Computed values

Q: What does r2SCAN+rVV10 give for the nonpolar orthorhombic Pbcn polymorph of Hf0.5Zr0.5O2 in which Y occupies 6.25% of the metal positions and F occupies 3.12% of the anion positions (stress-free, one quasi-random Hf15Zr15Y2O62F2 cell)?
A: The mean net Bader charge of Y is 2.28 e, the mean net Bader charge of Hf is 2.73 e, the mean net Bader charge of Zr is 2.70 e, the mean net Bader charge of O is -1.36 e and the mean net Bader charge of F is -0.82 e.

Q: What does r2SCAN+rVV10 give for antipolar orthorhombic (Pbca) ZrO2 with Y on 6.25% of the cation sites and compensating vacancies on 1.56% of the O sites (clamped to the polar phase's (111) plane at +1% biaxial strain, in its own lowest orientation, one quasi-random Zr30Y2O63 cell)?
A: The mean net Bader charge of Y is 2.24 e, the mean net Bader charge of Zr is 2.69 e and the mean net Bader charge of O is -1.35 e.